substitutional Mg on one Si site 0.4 Å below the Si-terminated ZrSi2(021) surface, lattice parameters c < a < b
functional: rev-vdW-DF2
height of Mg above the clean surface's top atoms: 0.01 Å
displacement of Mg from the lattice site: 0.47 Å
distance from Mg to the nearest Si: 2.81 Å
distance from Mg to the nearest Zr: 3.04 Å
Bader charge of Mg: 1.00 e
largest displacement of a host atom: 0.14 Å

Mg in place of one Si atom 5.0 Å below the Si/Ti-terminated TiSi(210) surface, axes b < c < a
functional: rev-vdW-DF2
height of Mg above the clean surface's top atoms: -4.95 Å
displacement of Mg from the lattice site: 0.17 Å
distance from Mg to the nearest Si: 2.49 Å
distance from Mg to the nearest Ti: 2.61 Å
Bader charge of Mg: 1.15 e
largest displacement of a host atom: 0.22 Å

Mg substituting for one Ti atom 4.5 Å beneath the Si-terminated (021) surface of C49-TiSi2, lattice constants in the order a < c < b
functional: rev-vdW-DF2
remark: the real surface would probably be partly covered by its own adatoms
height of Mg above the clean surface's top atoms: -4.42 Å
displacement of Mg from the lattice site: 0.09 Å
distance from Mg to the nearest Si: 2.61 Å
Bader charge of Mg: 1.55 e
largest displacement of a host atom: 0.14 Å